Simulation summary

At the optB88-vdW level, double perovskite AlLiK2H6 shows a calculated largest Eg near the Fermi energy of 2.766 eV and a calculated gap between the highest occupied and lowest unoccupied levels of 2.766 eV.
At the HISS level, the (100) surface of HfNi2Si2 [P4/nmm] (5.5 Å film) shows an electronic DOS in a window of about ±0.2 eV centered on the Fermi energy of 0.403 states/eV per atom.
According to TM, the neutral point defect V_As (6-fold site) in hexagonal Pd6CaAs4 [No. 187] (33 atoms per supercell) has an electronic DOS in a window of about ±0.4 eV centered on the Fermi energy of 0.546 states/eV per atom.
According to MS-B86bl, the (010) surface plane of orthorhombic Ti3B4 [No. 71] (film thickness 6.5 Å) has an electronic DOS in a window of about ±0.2 eV centered on the Fermi energy of 0.658 states/eV per atom.
According to GGA-PBEsol, the point defect As_Ge in trigonal GaGeSb [No. 164] (sublattice concentration 1/8) has an electronic DOS in a window of about ±0.4 eV centered on the Fermi energy of 0.154 states/eV per atom.
At the r²SCAN level, the neutral point defect V_Sb (site 1 of 2) in orthorhombic Sr2Sb2O7 (strontium pyroantimonate) [No. 74] (44 atoms per supercell) shows a total spin magnetic moment of the cell of 5 μB.
At the r²SCAN level, the neutral point defect V_Te (site 2 of 8) in rhombohedral ordered Cd0.375Zn0.625Te [No. 160] (48-atom simulation cell, with respect to the elemental phases) shows an E_form of 3.03 eV.
According to r²SCAN, the neutral point defect V_Al (4-fold site) in tetragonal Al3GaLa [No. 107] (45 atoms per supercell) has a mean outward displacement of first-shell atoms from the defect site of -0.282 Å and a maximum host-atom displacement Δr_max of 0.411 Å.